Simulation summary

According to TASK, Zn_Hf point defect close to the interface of amorphous HfO2 on amorphous InGaZn4O7 (z = 1.0 Å into a-HfO2 (z = 0 at interface 2), bonding neighbors: 7 O) (remark: one site in one model; a metastable level in HSE06; includes a wider rearrangement of the stack; involves a charge at which the stack's own anions bond to each other; the same calculation in HSE06 missed its lab check) has a transition level above valence band of amorphous InGaZn4O7 (+1/0) of 0.40 eV.
At the r²SCAN+rVV10 level, antipolar orthorhombic (Pbca) HfO2 with Ce on 6.25% of the cation sites (clamped to the polar phase's (001) plane at +1% biaxial strain, in its own lowest orientation, one quasi-random Hf30Ce2O64 cell) shows a volume per cation site of 33.70 Å³ and a mean in-plane stress (positive if tensile) of 3.6 GPa.
According to optB88-vdW//rev-vdW-DF2, the reaction Hf(N(CH3)2)2Cp(NH)* → Hf(N(CH3)2)2(Cp)* + NH* on Hf/N-terminated HfN(100) (remark: the same calculation in rev-vdW-DF2 missed its lab check; the barrier may be far too high, as the path may not begin at the reactant's lowest pose; only an estimate, as no saddle converged) has an activation barrier from the adsorbed reactant of 1.76 eV.
According to r2SCAN meta-GGA, a Zn atom (bonded to 4 O; 3.50 Å from the defect) at an O vacancy (charge 0; the missing O was bonded to 1 In, 1 Ga and 2 Zn; nearest metals Zn at 1.6 Å, Zn at 1.7 Å, In at 2.2 Å, Ga at 2.4 Å and Zn at 2.8 Å) in amorphous multicomponent oxide with In, Ga and Zn cations in a mole ratio of 1:3:6 (remark: such values missed their lab check; a learned potential made the glass) has a quadrupole coupling C_Q of ⁶⁷Zn of 12.8 MHz and a field-gradient asymmetry η of 0.66.
At the HSE06 on r²SCAN geometries level, an O atom (bonded to 3 Ga; 3.43 Å from the defect) at an O vacancy holding one H (charge +1; as H on metal; the missing O was bonded to 3 Ga; nearest metals Ga at 1.6 Å, Ga at 2.8 Å, Ga at 2.9 Å, In at 3.1 Å and Ga at 3.5 Å) in amorphous In-Ga oxide (In:Ga = 1:2) (remark: such values missed their lab check; a learned potential made the glass) shows a quadrupole coupling C_Q of ¹⁷O of 5.59 MHz.
According to HSE06 hybrid DFT, V_O near the a-SiO2/a-InGaZnO4 interface, model 2 (1.7 Å into the a-SiO2 from interface 1) (remark: one site in one model; includes a wider rearrangement of the stack; this method missed its lab check) has a transition level above valence band of amorphous InGaZnO4 (+2/0) of 2.26 eV.
According to ωB97X-D3(BJ), the gas-phase silylation Ni(Me-amd)2 + Si2H6 → Ni(Me-amd)(SiH3) + SiH3N(C(CH3)(NCH3))(CH3) (Me-amd: N,N'-dimethylacetamidinate) has an activation entropy at 298 K and 1 bar (from separated reactants, triplet path) of -174.1 J/(mol K) and a zero-point contribution to the activation enthalpy (from separated reactants, triplet path) of 3.8 kJ/mol.
According to transition-state theory on rev-vdW-DF2 with r²SCAN+rVV10's prefactor, a single Au adatom on bare monoclinic HfO2(-111) (remark: the same calculation in r2SCAN+rVV10 missed its lab check on barriers) has a rate per path of hopping in the easiest direction (25 °C) of 9.2e+06 s⁻¹, a rate per path of hopping in the easiest direction (100 °C) of 1.1e+08 s⁻¹, a rate per path of hopping in the easiest direction (250 °C) of 1.8e+09 s⁻¹ and a rate per path of hopping in the easiest direction (400 °C) of 8.6e+09 s⁻¹.
According to r²SCAN+rVV10, one Ne atom in amorphous phase of Zr2Al2O7 (lowest-energy solute site in one amorphous cell, centred 2.55 Å from the nearest atom of the solute-free host, minimum solute–host separation r(Ne–O) = 2.59 Å) (remark: not checked against measurements; a learned potential made the glass) has a solution energy (from the free gas, negative if bound) of 0.12 eV and a zero-point correction to the solution energy of 0.03 eV.
According to r2SCAN meta-GGA, an O atom (bonded to 2 In and 1 Ga; 2.52 Å from the defect) at interstitial H (charge -1; as a hydroxyl; nearest metals Ga at 2.3 Å, In at 2.4 Å, Ga at 2.6 Å, In at 2.6 Å and In at 3.4 Å) in amorphous In-Ga-O with In:Ga = 3:1 (remark: such values missed their lab check; a learned potential made the glass; it may ionize in a larger cell; metals trap two of the electrons, and in HSE06 such forms are almost never as stable as charge +1) has a quadrupole coupling C_Q of ¹⁷O of 5.72 MHz and a field-gradient asymmetry η of 0.29.
According to PBEsol on HSE06 geometries, zirconium-site scandium paired with an oxygen vacancy in monoclinic O2Zr (P21/c, monoclinic) (charge +2, spin 1/2, on the O site with 3 Zr at a mean 2.09 Å, about C1 symmetry, nucleus: Zr with 6 O at 2.03 to 2.26 Å, 3.61 Å from the atom with the most spin) (remark: the sign means little, as η is near 1) has a quadrupole coupling eQVzz/h of ⁹¹Zr of 44.5 MHz.
At the r²SCAN+rVV10 level, the removal of one surface atom as SiF4(g) on β-Si3N4(0001) surface with NH2 and NH densities of 6.0 and 6.0 per nm², after 4.0 HF per nm² were adsorbed (periodic surface cell, 1.50 nm² in area) (remark: not checked against measurements; an upper bound) shows a removal energy (at the easiest site found, with any ligands taken from the surface) of 5.58 eV.
At the transition-state theory on RPBE with r²SCAN+rVV10's prefactor level, a Cr monomer at a close-packed step on Cu(100) (remark: the same calculation in r2SCAN+rVV10 missed its lab check on barriers; the prefactor is assumed, and may be tenfold off) shows a rate per path of descending the step by exchange (25 °C) of 9300 s⁻¹, a rate per path of descending the step by exchange (100 °C) of 480000 s⁻¹, a rate per path of descending the step by exchange (250 °C) of 4.3e+07 s⁻¹ and a rate per path of descending the step by exchange (400 °C) of 5.3e+08 s⁻¹.
At the r²SCAN+rVV10 level, the band of the antisymmetric deformation of CH3 bonded to Ga (4 modes per cell) at the reacting site after the step O-SiMe3* + GaMe3 → O-GaMe2* + SiMe4 (earlier: SiMe3(NMe2) binds at O-H and loses NMe2 as HNMe2) on α-cristobalite SiO2(101) with a single-silanol density of 4.9 nm⁻² (computational cell 1.6 nm² in area) (remark: such values missed their lab check in r2SCAN+rVV10; the product may have lower forms) shows a harmonic wavenumber of the band's lowest mode of 1440 cm-1 and a harmonic wavenumber of the band's highest mode of 1454 cm-1.
According to r²SCAN+rVV10, rock salt Al0.67Sc0.33N with As on 2.08% of the anion sites (stress-free, one quasi-random Al32Sc16N47As cell) has a volume per cation site of 19.13 Å³.
At the PBEsol on HSE06 geometries level, magnesium-site aluminum paired with interstitial hydrogen in B1 MgO (net charge +1, electron spin 1/2, roughly Cs local symmetry) (remark: this charge is never the stable one) shows a net spin on all the Al atoms of 0.01 electrons, a net spin on all the H atoms of 0.45 electrons, a net spin on all the Mg atoms of 0.04 electrons and a net spin on all the O atoms of 0.50 electrons.
According to DFT (PBEsol), Sc-doped polar orthorhombic Hf0.5Zr0.5O2 (Pca2₁) with Sc on 12.5% of cation sites and charge-compensating vacancies on 3.12% of O sites ((111) film, 0% biaxial strain, one Hf14Zr14Sc4O62 SQS, lowest-barrier unconstrained switching path found, 32 f.u.) (remark: not checked against measurements) has a switching barrier of 19.9 meV per formula unit.
According to TASK, interstitial H near the interface of HfO2 on Si(001) (0.1 Å into the amorphous HfO2 from interface 2, the lower (001) face of Si against HfO2, bonded to 2 Si at charge +1, bonded to 1 Si at charge -1) (remark: one site in one model; its rebonding leaves an atom further out short of a bond; the same calculation in HSE06 missed its lab check) has an effective correlation energy U (charge 0) of -0.17 eV.
According to harmonic transition-state theory on rev-vdW-DF2, the reaction Ni(CH2CHCH2)(Cp)* → Ni(cyclo[CCHCHCHCH])(CH2CHCH2)* + H* on Al/Ni-terminated NiAl(110) precovered with 2.1 CH3CH(CH2)CH3 per nm² (slab area 0.94 × 10⁻¹⁴ cm² per cell) (remark: this method missed its lab check on clean surfaces' barriers; may be too fast, as any rise to the separated fragments isn't counted) has a log10 of the forward rate constant in s⁻¹ (200 °C) of 3.5, a log10 of the forward rate constant in s⁻¹ (300 °C) of 5.1, a log10 of the forward rate constant in s⁻¹ (400 °C) of 6.2 and a log10 of the reaction probability per collision from the gas (300 °C, if the layer doesn't block it) of -6.2.
According to PBEsol on HSE06 geometries, a substitutional gold impurity paired with a substitutional tin impurity in diamond cubic Si (charge 0, spin 1/2, about Cs symmetry, nucleus: Si with 4 Si at 2.36 Å, 3.82 Å from the atom with the most spin, mean of 2 alike) (remark: the isotropic part lacks core polarization) has an isotropic ²⁹Si hyperfine coupling a of -20.2 MHz and an axial ²⁹Si hyperfine coupling b (A∥ = a + 2b) of -3.92 MHz.
According to r2SCAN meta-GGA, C on Si's site with added H near the interface of SiO2 on the polar faces of 4H-SiC (1.4 Å into the 4H-SiC from interface 2, the C face, (000-1), of 4H-SiC against SiO2) (remark: one site in one model; this method missed its lab check) has a C-H bond length (charge state +1) of 1.096 Å, a harmonic C-H stretch wavenumber (charge state +1) of 2842 cm-1, an anharmonic C-H stretch wavenumber (charge state +1) of 2638 cm-1, a harmonic C-D stretch wavenumber (charge state +1) of 2087 cm-1 and an anharmonic C-D stretch wavenumber (charge state +1) of 1976 cm-1.
At the r2SCAN meta-GGA level, aluminum-site gadolinium in monoclinic ordered Ga0.125Al0.875N (Cm, monoclinic) (ordered alloy, Wyckoff position 2a, coordinated by 4 N at an average distance of 1.90 Å) shows a unpaired electrons outside 4f shells (charge +1) of 1 and a unpaired electrons outside 4f shells (charge 0) of 0.0.
According to dielectric-dependent range-separated hybrid r²SCAN, a W_HfV_S defect pair in a free-standing 1T-HfS2 monolayer (remark: such values missed their lab check) has a transition level above valence band (0/-1) of 2.55 eV, a transition level below conduction band (0/-1) of 0.51 eV and a transition level relative to the vacuum level (0/-1) of -4.95 eV.
At the HSE06 hybrid DFT level, zinc-site antimony in cubic TeZn (F-43m, cubic) (q = +1) (remark: from a small supercell, whose images affect the defect strongly) shows a distance from Sb to Te (the 4 nearest Te) of 2.93 Å and a stretching force constant between Sb and Te (the 4 nearest Te) of 3.8 eV/Å².
At the r²SCAN on r²SCAN+rVV10 geometries level, Sn-substituted 2H-MoS2 (P63/mmc, 4.17% of Mo replaced, N_Sn = 7.7×10²⁰ cm⁻³) (bulk, neutral dopants in a periodic supercell, pristine r2SCAN+rVV10 lattice constants, C2v site symmetry, SOC neglected) (remark: not checked against measurements; another form is close in energy, and other methods may prefer it; its carriers are neither clearly free nor bound) shows an energy of the conduction valley at K relative to the band edge (undoped host) of 0.064 eV and a change on doping in the energy of the conduction valley at K relative to the band edge of 0.053 eV.
According to rev-vdW-DF2, subsurface P interstitial in TiN(100) (1.4 × 10¹⁴ P atoms/cm², most stable position in the 2.15–4.3 Å depth range) (remark: metastable, as a structure with a displaced host atom lies over 1 eV lower) has a vibrational frequency of P in the fixed host (lowest of three modes) of 301 cm⁻¹, a vibrational frequency of P in the fixed host (middle of three modes) of 404 cm⁻¹ and a vibrational frequency of P in the fixed host (highest of three modes) of 646 cm⁻¹.
According to r²SCAN+rVV10, polar orthorhombic (Pca21) ZrO2 with Y on 6.25% of the cation sites and H on 3.12% of the anion sites (zero external stress, random alloy modelled by one Zr30Y2O62H2 SQS) has a density of 5.937 g/cm³ and an effective polar phonon frequency of 310 cm-1.
According to HISS, In on Ge's site next to N on Ge's site in diamond-cubic Ge (Fd-3m) (net spin 0 μB at charge 0 and 1 μB at charge -1) (remark: depends on the cell's size) has a mass-weighted displacement ΔQ between the charge states (0/-1) of 1.02 amu^½ Å and a largest displacement of an atom between the charge states (0/-1) of 0.04 Å.
According to RPBE//r²SCAN+rVV10, the reaction Zr* + 4 F* + 4 H2O(g) → Zr vacancy + Zr(OH)4(g) + 4 HF(g) at a top Zr atom (originally bonded to 6 F) on beta-ZrF4 (100) (periodic surface cell, 1.54 nm² in area) (remark: r2SCAN+rVV10 missed its lab check on which materials etch) has an overall reaction energy per atom removed of 3.15 eV.
At the optB88-vdW on rev-vdW-DF2 geometries level, an ordered monolayer of the thiol C10H5F17S (R-SH → RS* + ½ H2, R = 1H,1H,2H,2H-perfluorodecyl) on bare WC(0001), ending in W (coverage 3.42 molecules nm⁻², 1 per surface cell) (remark: not checked against measurements; noisy by about 0.05 eV) shows a work function of the uncoated surface of 5.07 eV.
According to DFT (PBEsol), a single Sn adatom at a close-packed step of Nb(110) has an energy at the step's foot relative to the terrace of -1.105 eV.
At the HSE06 on r²SCAN geometries level, an additional Sn atom dissolved in a-SiC:H (42% H) (charge q = +1, E_F − E_VBM = E_g/2, mean of the per-cell minimum-energy sites) (remark: not checked against measurements; the glass is a bond-switching model) shows a solution energy (against a free Sn atom) of 0.17 eV.